{"formula": "Rb3Tl2US6", "sg": "C2/m", "xc": "r²SCAN+rVV10", "abs(m_spin) on U (SOC) [μ_B]": 0.41, "net spin moment μS from a spin-orbit calculation [μB per formula unit]": 0.90}
{"formula": "K2LaPuSe4", "sg": "P2/m", "xc": "r²SCAN+rVV10", "abs(m_spin) on Pu (SOC) [μ_B]": 4.65, "net spin moment μS from a spin-orbit calculation [μB per formula unit]": 4.85}
{"formula": "orthorhombic LiBaPuS3", "sg": "Cmcm, No. 63", "xc": "r2SCAN meta-GGA", "abs(m_spin) on Pu (SOC) [μ_B]": 4.53}
{"formula": "monoclinic NaTaVO5", "sg": "C2/c, No. 15", "xc": "r²SCAN+U", "abs(m_spin) on V (SOC) [μ_B]": 0.72}